Calculated properties

- YInSeS [P-6m2]: r2SCAN+rVV10 and r2SCAN highest thickness-shear piezoelectric coupling K² 0.4 %, maximum effective transverse piezoelectric coefficient e31,f 0.20 C m⁻², maximum energy harvesting figure of merit 0.18 GPa
- Sr3O(CO4) [I4/mcm], CB electrons: r2SCAN + SOC Seebeck coefficient S at T = 900 K and doping concentration 1e+18 cm⁻³ -805 μV K⁻¹, Seebeck coefficient S at T = 900 K and doping concentration 1e+19 cm⁻³ -607 μV K⁻¹, Seebeck coefficient S at T = 900 K and doping concentration 1e+20 cm⁻³ -408 μV K⁻¹, Seebeck coefficient S at T = 900 K and doping concentration 1e+21 cm⁻³ -205 μV K⁻¹
- Ag2CdSnS4 [Pc], holes in the valence band: r2SCAN + SOC (remark: The undoped crystal's own electrons and holes change the coefficient by 10 μV/K or more up to 10¹⁸ per cm³ at 900 K, and the second set's often at heavier doping and lower temperature too. Those values hang on the gap, and on giving electrons and holes the same relaxation time. r2SCAN usually makes a gap too narrow. HSE06 gives these bands a gap of 1.59 eV) Seebeck coefficient S at T = 600 K and doping concentration 1e+18 cm⁻³ 688 μV K⁻¹, Seebeck coefficient S at T = 600 K and doping concentration 1e+19 cm⁻³ 490 μV K⁻¹, Seebeck coefficient S at T = 600 K and doping concentration 1e+20 cm⁻³ 297 μV K⁻¹, Seebeck coefficient S at T = 600 K and doping concentration 1e+21 cm⁻³ 126 μV K⁻¹
- IrPdB [Fdd2]: r2SCAN maximum phonon wavenumber 720 cm^-1, average phonon wavenumber 258 cm^-1, first-moment Debye temperature 495 K, largest frequency gap in the phonon band structure 109 cm^-1, vibrational energy at 0 K 48.0 meV/atom, specific heat cv at 298 K 0.206 kJ/(kg K)
- YFe2Si2 [I4/mmm]: r2SCAN (remark: without LO-TO splitting) highest Γ-point phonon frequency 416 cm^-1
- LaSeCl [Pnma]: r2SCAN+rVV10 phonon free energy at 50 K 26 meV/atom, phonon free energy at 100 K 21 meV/atom, phonon free energy at 200 K -1 meV/atom, phonon free energy at 298 K -34 meV/atom, phonon free energy at 600 K -179 meV/atom, phonon free energy at 1000 K -431 meV/atom
- Bi2Sn2Te5 [P-3m1], holes in the valence band: HSE06 + SOC Seebeck coefficient S at T = 600 K and doping concentration 1e+18 cm⁻³ 110 μV K⁻¹, Seebeck coefficient S at T = 600 K and doping concentration 1e+19 cm⁻³ 128 μV K⁻¹, Seebeck coefficient S at T = 600 K and doping concentration 1e+20 cm⁻³ 180 μV K⁻¹, Seebeck coefficient S at T = 600 K and doping concentration 1e+21 cm⁻³ 69 μV K⁻¹
- Rb2PrCl5 [Pnma], at 300 K: r2SCAN+rVV10 median heat-carrier MFP 11 nm, median group velocity of heat-carrying phonons 1.6 km s⁻¹, median phonon scattering time for heat-carrying modes 6.3 ps
- BaSrSn [Pnma], CB electrons: r2SCAN + SOC (remark: The undoped crystal's own electrons and holes change the coefficient by 10 μV/K or more up to 10¹⁹ per cm³ at 600 K and up to 10²⁰ at 900 K, and the second set's often at heavier doping and lower temperature too. Those values hang on the gap, and on giving electrons and holes the same relaxation time. r2SCAN usually makes a gap too narrow. HSE06 gives these bands a gap of 0.33 eV) Seebeck coefficient S at T = 900 K and doping concentration 1e+18 cm⁻³ -89 μV K⁻¹, Seebeck coefficient S at T = 900 K and doping concentration 1e+19 cm⁻³ -161 μV K⁻¹, Seebeck coefficient S at T = 900 K and doping concentration 1e+20 cm⁻³ -224 μV K⁻¹, Seebeck coefficient S at T = 900 K and doping concentration 1e+21 cm⁻³ -102 μV K⁻¹
- BeGeN2 [Pna21]: r2SCAN percent change in lattice parameter a per 1% change in volume 0.32, percent change in lattice parameter b per 1% change in volume 0.35, relative change in cell parameter c (%) for a relative volume change of 1% 0.33
- rhombohedral Cr2S3, T/K = 300: r2SCAN lattice thermal conductivity 15 W/m·K, phonon thermal conductivity of the isotopically pure crystal 16 W/m·K, phonon thermal conductivity for a grain size of 100 nm 8.2 W/m·K, thermal diffusivity due to phonons 7.3 mm²/s, heat capacity at constant volume (Cv) 2.11 MJ/(m³ K), mode-heat-capacity-weighted average anharmonic linewidth as a percentage of frequency 0.54 [observed: Cr2S3 (phase not stated): thermal conductivity 2.43 W/(m K)]
- Sr3LaP3 [P213], CB electrons: r2SCAN + SOC (PF/τ)_max (300 K) 11 ×10¹⁰ W/(m K² s), (PF/τ)_max (600 K) 25 ×10¹⁰ W/(m K² s), (PF/τ)_max (900 K) 30 ×10¹⁰ W/(m K² s)
- Ba4CaCu2O6(CO3) [Amm2]: r2SCAN (remark: Its Cu is formally divalent, but has no moment here. Opposed spins weren't tried, and may lie lower and have a far wider gap, so this state and its values may be false) NLO coefficient d_powder 3.94 pm/V, largest second-harmonic generation d coefficient for all-parallel polarisations 6.95 pm/V, Miller's ratio 0.135 pm/V
- AgCuGa2Se4 [I-4], holes in the valence band: HSE06 + SOC Seebeck coefficient S at T = 900 K and doping concentration 1e+18 cm⁻³ 691 μV K⁻¹, Seebeck coefficient S at T = 900 K and doping concentration 1e+19 cm⁻³ 494 μV K⁻¹, Seebeck coefficient S at T = 900 K and doping concentration 1e+20 cm⁻³ 304 μV K⁻¹, Seebeck coefficient S at T = 900 K and doping concentration 1e+21 cm⁻³ 146 μV K⁻¹
- LiLa4CoO8 [Cmmm]: r2SCAN+U maximum phonon wavenumber 731 cm^-1, average phonon wavenumber 294 cm^-1, first-moment Debye temperature 563 K, largest frequency gap in the phonon band structure 0 cm^-1, vibrational energy at 0 K 54.6 meV/atom, specific heat cv at 298 K 0.384 kJ/(kg K)
- MgZrN2 [R-3m]: r2SCAN one-dimensional rms displacement of Mg atoms at 0 K 0.052 Å, one-dimensional rms displacement of Zr atoms at 0 K 0.032 Å, one-dimensional rms displacement of N atoms at 0 K 0.052 Å